Simulation summary

At the r2SCAN+rVV10 level, monoclinic C$_{10}$H$_{12}$CdO$_8$ (C2/c) shows a 2p orbital population per O atom (occupied states) of 4.7 and a normalized first moment of the occupied O 2p projected density of states about the VBM of -4.72 eV.
According to DFT-r2SCAN, trigonal As$_4$Ca$_3$Cu$_2$Mn$_2$ (P$\bar{3}$m1) has a 4p orbital population per As atom (occupied states) of 4.7 and a normalized first moment of the occupied As 4p projected density of states about the VBM of -3.47 eV.
At the DFT-r2SCAN level, SrIr2InSn (P4/nmm) shows a 5s orbital population per Sn atom (occupied states) of 1.4, a mean energy of the filled tin 5s states measured from the Fermi level of -8.19 eV, a 5p orbital population per Sn atom (occupied states) of 2.9 and a mean energy of the filled tin 5p states measured from the Fermi level of -3.50 eV.
At the DFT-r2SCAN level, tetragonal Co$_3$Ga$_2$Mo (P4/mmm) shows a 4d orbital population per Mo atom (occupied states) of 5.3, a mean energy of the filled molybdenum 4d states measured from the Fermi level of -2.99 eV, a 3d orbital population per Co atom (occupied states) of 7.9, a mean energy of the filled cobalt 3d states measured from the Fermi level of -2.42 eV, a 4s orbital population per Ga atom (occupied states) of 1.1 and a mean energy of the filled gallium 4s states measured from the Fermi level of -7.94 eV.
According to DFT-r2SCAN, orthorhombic Ga$_3$PtY$_4$ (Pmm2) has a 4p orbital population per Ga atom (occupied states) of 2.5 and a mean energy of the filled gallium 4p states measured from the Fermi level of -1.86 eV.
According to DFT-r2SCAN, hexagonal PdSbSm (P6$_3$/mmc) has a 5p orbital population per Sb atom (occupied states) of 3.8 and a mean energy of the filled antimony 5p states measured from the Fermi level of -3.41 eV.
According to DFT-r2SCAN, VFePdPt (I-4m2) has a 3d orbital population per V atom (occupied states) of 3.8, a mean energy of the filled vanadium 3d states measured from the Fermi level of -1.98 eV, a 3d orbital population per Fe atom (occupied states) of 6.5, a mean energy of the filled iron 3d states measured from the Fermi level of -3.28 eV, a 4d orbital population per Pd atom (occupied states) of 9.3 and a mean energy of the filled palladium 4d states measured from the Fermi level of -3.70 eV.
According to DFT-r2SCAN, orthorhombic BaIr$_2$Sn$_4$ (Pnma) has a 5p orbital population per Sn atom (occupied states) of 2.7 and a mean energy of the filled tin 5p states measured from the Fermi level of -3.17 eV.
At the DFT-r2SCAN level, monoclinic BaCs$_2$F$_6$Sr (P2$_1$/c) shows a 5p orbital population per Cs atom (occupied states) of 5.9, a normalized first moment of the occupied Cs 5p projected density of states about the VBM of -4.83 eV, a 5p orbital population per Ba atom (occupied states) of 5.9, a normalized first moment of the occupied Ba 5p projected density of states about the VBM of -8.30 eV, a 2p orbital population per F atom (occupied states) of 5.8 and a normalized first moment of the occupied F 2p projected density of states about the VBM of -0.53 eV.
According to DFT-r2SCAN, orthorhombic Ca$_2$In$_3$Zn$_2$ (Cmcm) has a 3d orbital population per Zn atom (occupied states) of 10, a mean energy of the filled zinc 3d states measured from the Fermi level of -7.41 eV, a 5s orbital population per In atom (occupied states) of 1.4, a mean energy of the filled indium 5s states measured from the Fermi level of -5.66 eV, a 5p orbital population per In atom (occupied states) of 3.0 and a mean energy of the filled indium 5p states measured from the Fermi level of -2.07 eV.
According to DFT-r2SCAN, EuMo6S8 (R-3) has a 5d orbital population per Eu atom (occupied states) of 1.4, a 4f orbital population per Eu atom (occupied states) of 6.7, a mean energy of the filled europium 4f states measured from the Fermi level of -0.50 eV, a 4d orbital population per Mo atom (occupied states) of 5.1, a mean energy of the filled molybdenum 4d states measured from the Fermi level of -2.63 eV and a 3p orbital population per S atom (occupied states) of 4.5.
According to r2SCAN+rVV10, LaInSe2 (Amm2) has a 5d orbital population per La atom (occupied states) of 1.9, a 4f orbital population per La atom (occupied states) of 0.2, a normalized first moment of the occupied La 4f projected density of states about the VBM of -2.41 eV, a 5s orbital population per In atom (occupied states) of 1.4, a normalized first moment of the occupied In 5s projected density of states about the VBM of -4.97 eV and a 5p orbital population per In atom (occupied states) of 1.4.
According to r2SCAN+U, CeUCl6 (P-6) has a 3p orbital population per Cl atom (occupied states) of 5.4 and a normalized first moment of the occupied Cl 3p projected density of states about the VBM of -4.02 eV.
According to DFT-r2SCAN, AmTaN3 (Pnma) has a 6d orbital population per Am atom (occupied states) of 1.4, a mean energy of the filled americium 6d states measured from the Fermi level of -3.38 eV, a 5f orbital population per Am atom (occupied states) of 6.1, a mean energy of the filled americium 5f states measured from the Fermi level of -1.18 eV, a 5d orbital population per Ta atom (occupied states) of 2.6 and a mean energy of the filled tantalum 5d states measured from the Fermi level of -3.94 eV.
According to DFT-r2SCAN, tetragonal Al$_2$Pd$_5$Yb (I4/mmm) has a 3p orbital population per Al atom (occupied states) of 2.1 and a mean energy of the filled aluminum 3p states measured from the Fermi level of -4.19 eV.
At the r2SCAN+rVV10 level, monoclinic AlPSiSr$_2$ (P2$_1$/m) shows a 3p orbital population per Al atom (occupied states) of 2.1, a 3p orbital population per Si atom (occupied states) of 3.7, a normalized first moment of the occupied Si 3p projected density of states about the VBM of -1.46 eV, a 3p orbital population per P atom (occupied states) of 4.6 and a normalized first moment of the occupied P 3p projected density of states about the VBM of -1.98 eV.